Calculated properties

formation of the IrHCl⁺/H⁻ ion pair in electron collisions with free IrH$_{2}$Cl molecules by r2SCAN-D4//ωB97X-D3(BJ) (remark: not checked against measurements) -> thermochemical threshold E$_{th}$(0 K) 11.42 eV
reaction RhF$_{2}$(NH$_{2}$)(g) + e⁻ → RhF$_{2}$(g) + NH$_{2}$⁻(g) by ωB97M-V//ωB97X-D3(BJ) (remark: not checked against measurements; a ground state's spin is unsure) -> thermochemical threshold E$_{th}$(0 K) 1.12 eV
amorphous In-Ga-Zn oxide (In:Ga:Zn = 3:1:1), Ga atom (bonded to 4 O; to 5 O without the defect; 3.86 Å from the defect) at interstitial H (charge +1; as a hydroxyl; nearest metals Ga at 2.6 Å, In at 2.6 Å, In at 2.6 Å, In at 3.0 Å and Zn at 3.2 Å) by LAK on r2SCAN geometries (remark: such values missed their lab check; a learned potential made the glass) -> ⁷¹Ga C_Q 8.2 MHz
Ta(NH)Cl$_{2}$(ads) → TaNCl$_{2}$(ads) + H(ads) on ε-TaN(10$\bar{1}$1) (N termination) by optB88-vdW//rev-vdW-DF2 (remark: the same calculation in rev-vdW-DF2 missed its lab check; the barrier may be far too high, as the path may not begin at the reactant's lowest pose) -> forward barrier E$_{a}$,fwd, referenced to the adsorbed reactant 1.13 eV
interstitial O near the interface of amorphous SiO2 on amorphous InGaZnO4, 6.2 Å into the amorphous InGaZnO4 from interface 2, bonded to 1 In + 1 O + 1 Zn at charge +2, bonded to 2 Ga + 1 In + 1 Zn at charge -2 by hybrid DFT (HSE06) (remark: one site in one model; the glass itself may hold the carrier; includes a wider rearrangement of the stack; the defect moves or rebonds away from this site; not converged with the cell's size; its depth differs with its charge; this method missed its lab check; includes rebonding) -> 1D configuration coordinate offset ΔQ, charge states 0/-2 24.0 amu^½ Å
rutile SnO$_{2}$, aluminum at the tin position, charge +1, spin 1, about C1 symmetry, nucleus: Sn with 6 O at 2.06 to 2.09 Å, 3.68 Å from the atom with the most spin by hybrid DFT (HSE06) -> ∫(ρ↑ − ρ↓) dV over the atom's Voronoi cell -0.001 electrons, N$_{s}$↑ − N$_{s}$↓ in the atom's PAW sphere -0.001 electrons, N$_{p}$↑ − N$_{p}$↓ in the atom's PAW sphere -0.001 electrons
amorphous oxide with a metal composition of In:Ga:Zn = 1:1:2, O atom (bonded to 2 In and 2 Zn; 2.50 Å from the defect) at interstitial H (charge -1; as H on metal; nearest metals Zn at 1.7 Å, In at 2.1 Å, Zn at 2.3 Å, Ga at 2.6 Å and In at 3.2 Å) by HSE06 on r2SCAN geometries (remark: such values missed their lab check; a learned potential made the glass; usually not the lowest form at this charge) -> ¹⁷O NMR quadrupolar coupling parameter C_Q -2.22 MHz
gas-phase reaction SeMe(nPr) → SeMe + nPr by a collision-limit estimate on r2SCAN-D4//PBE0-D3(BJ) (remark: not checked against measurements) -> log10 of an upper bound on the high-pressure rate constant in s⁻¹ at 200 °C -7.0, log10 of an upper bound on the high-pressure rate constant in s⁻¹ at 300 °C -2.5, log10 of an upper bound on the high-pressure rate constant in s⁻¹ at 400 °C 0.7
RhSi (space group P2$_{1}$3, #198), chlorine at the silicon position by r2SCAN + defect scattering theory (remark: not checked against measurements; only the initial slope, as a whole at.% may add far less; may not be converged with the cell's size) -> residual resistivity increase per at.% of defects, dilute limit 204 μΩ cm per at.%
amorphous In-Ga-Zn oxide (In:Ga:Zn = 3:1:2), Zn atom (bonded to 4 O; 2.54 Å from the defect) at an O vacancy (charge +2; the missing O was bonded to 2 In and 2 Zn; nearest metals Zn at 2.1 Å, In at 2.4 Å, In at 2.5 Å, Zn at 2.5 Å and In at 3.2 Å) by LAK on r2SCAN geometries (remark: such values missed their lab check; a learned potential made the glass) -> nuclear quadrupole coupling constant C_Q of ⁶⁷Zn 20.9 MHz
5-layer stack of BN in Ab Bc Cb Ba Ac stacking, stacking notation starts at the bottom, capitals mark anions by HSE06 on r2SCAN+rVV10 geometries (remark: not checked against measurements) -> VBM energy at K with the top-side vacuum level set to zero -6.277 eV, share of the VBM partial charge density in layer 1 from the bottom 100 %, share of the VBM partial charge density in layer 2 from the bottom 0.00 %, share of the VBM partial charge density in layer 3 from the bottom 0.00 %, share of the VBM partial charge density in layer 4 from the bottom 0.00 %, share of the VBM partial charge density in layer 5 from the bottom 0.00 %
SiO$_{2}$(101) (α-cristobalite, 4.9 single silanols/nm²), band of the bend of OH bonded to Si (the higher in wavenumber of 2 such; one mode per cell) at the reacting site after the step O-HfCl3* + N2H4 → O-HfCl2(NHNH2)* + HCl (earlier: HfCl4 binds at O-H and loses Cl as HCl), cell area 1.6 nm² by DFT-PBEsol (remark: not checked against measurements; the product may have lower forms) -> IR intensity per cell with the field normal to the surface 0.5 km/mol